First-principles data

We ran DFT (PBEsol) on the band of the Hf-O stretch of OH bonded to two Hf (the lower in wavenumber of 2 such; one mode per cell) at the reacting site after the step O-HfCl3* + H2O → O-HfCl2(OH)* + HCl (earlier: HfCl4 binds at O-H and loses Cl as HCl) on hydroxylated (-111)-oriented monoclinic HfO2 surface with 2.3 × 10¹⁴ terminal and 2.3 × 10¹⁴ bridging OH per cm² (A_cell = 1.3 nm²) (remark: not checked against measurements; the product may have lower forms; less sure, as it couples to atoms that were held) and found that its absolute IR intensity A per cell (E-field perpendicular to the surface) is 12 km/mol.
When the band of the bend of OH bonded to Si (4 modes per cell) at the reacting site after the step O-H* + SiMe3(NMe2) → O-SiMe3* + HNMe2 on OH/Si(111) at 1 ML coverage (one OH atop each surface Si) (A_cell = 1.2 nm²) is calculated with rev-vdW-DF2 (remark: not checked against measurements; an idealized termination; the product may have lower forms), the absolute IR intensity A per cell (E-field perpendicular to the surface) is 82 km/mol.
When the band of the bend of OH bonded to Si (mixed with the Si-O stretch of OH bonded to Si; the lower in wavenumber of 2 such; 3 modes per cell) at the reacting site after the step O-H* + Hf(OiPr)4 → O-Hf(OiPr)3* + iPrOH on α-cristobalite SiO2(101) surface with 4.9 single silanol groups per nm² (A_cell = 1.6 nm²) is calculated with DFT (PBEsol) (remark: not checked against measurements; another conformer than in r2SCAN+rVV10; the product may have lower forms; rough, from few k-points), the infrared band strength per cell, summed over the two in-plane axes is 170 km/mol.
When the band of the Si-N stretch of NH2 bonded to Si (mixed with the motion of the slab's own bonds; 7 modes per cell) at the reacting site before the step N-H* + MoCl5 → N-MoCl4* + HCl on β-Si3N4(0001) with surface densities of 6.0 nm⁻² for NH2 and 6.0 nm⁻² for NH (A_cell = 1.5 nm²) is calculated with DFT (PBEsol) (remark: not checked against measurements; rough, from few k-points), the infrared band strength per cell, summed over the two in-plane axes is 570 km/mol.